First-principles data

Q: What does HSE06+D3 give for Ca2In2S5 in P-3m1?
A: The volume is 25.2 Å³/atom.

Task: estimate the r2SCAN result for 2H-SiGe (under biaxial strain of +1.2% in the (0001) plane).
Answer: volume 21.7 Å³/atom

Task: estimate the MACE-MPA-0+D3(BJ) (machine-learned potential) result for Sr2TeBr2 in R-3m.
Answer: bulk modulus 14 GPa

Q: What does PBEsol+SOC give for MgZrFe4 in F-43m?
A: The density of states within about 0.2 eV of the Fermi level is 0.963 states/eV per atom, the largest spin moment on one atom is 1.808 μB and the largest orbital moment on one atom, in size is 0.052 μB.